[r²SCAN+rVV10] Rh_6 cluster on the hydroxylated (-111) surface of monoclinic HfO₂ with 2.3 nm⁻² terminal OH and 2.3 nm⁻² bridging OH, most stable cluster geometry obtained, surface reaction not included (remark: this method missed its lab check): excess energy per atom relative to the bulk metal = 2.06 eV, per-atom atomization energy of the supported cluster, to free atoms and the bare surface = 3.73 eV